| compound | space group | theory | elastic stiffness coefficient c44 [GPa] | Voigt-Reuss-Hill Poisson ratio ν_VRH |
|---|---|---|---|---|
| tetragonal Co1 Ge1 Ir1 Ti1 | I-4m2, tetragonal | DFT-PBEsol | 73.03 | 0.360 |